Simulation summary

PET-OMat-S (machine-learned potential) predicts that Sc2ZrZn (P4/mmm) has a bulk modulus of 69 GPa.
LDA predicts that Co2Si2Ge (P-3m1) has a density of states within about 0.2 eV of the Fermi level of 0.337 states/eV per atom.
PET-OMAD-S (machine-learned potential) gives Ba6Sr2MgCa3 (Imm2) a transverse speed of sound in a polycrystal of 1.229 km/s and an elastic Debye temperature of 112.2 K.
PBEsol predicts that ordered Mg0.5Zn0.5S (Pmmn) has a lowest optical phonon at the zone centre (negative if imaginary) of 61.56 cm⁻¹.